Calculated properties

Within DFT-PBEsol, polar orthorhombic (Pca21) HfO2 with La on 12.5% of the cation sites and compensating vacancies on 3.12% of the O sites, with the dopants filling adjacent cation planes in turn, normal to the polar phase's b axis (stress-free, Hf28La4O62 cell, single domain, axis 1 the long one and 3 along the polarization as counted from fluorite) (remark: not checked against measurements) is found to have a 33 component of the piezoelectric strain tensor d of -2.9 pm/V, a 31 component of the piezoelectric strain tensor d of -1.5 pm/V, a 32 component of the piezoelectric strain tensor d of -2.8 pm/V, a 15 component of the piezoelectric strain tensor d of -2.0 pm/V, a 24 component of the piezoelectric strain tensor d of 6.0 pm/V and an effective piezoelectric coefficient d33,f of a clamped film along c of -4.29 pm/V. polar orthorhombic ZrO2 (Pca2₁) with C on 3.12% of anion sites, charge-compensated by vacancies on 3.12% of O sites (stress-free, Zr32C2O60 cell, single domain, axis 1 the long one and 3 along the polarization as counted from fluorite) was studied in DFT-PBEsol (remark: not checked against measurements), where its 33 component of the piezoelectric strain tensor d equals -1.0 pm/V, its 31 component of the piezoelectric strain tensor d equals -0.1 pm/V, its 32 component of the piezoelectric strain tensor d equals -2.7 pm/V, its 15 component of the piezoelectric strain tensor d equals -0.4 pm/V, its 24 component of the piezoelectric strain tensor d equals 14.3 pm/V and its effective piezoelectric coefficient d33,f of a clamped film along c equals -2.01 pm/V.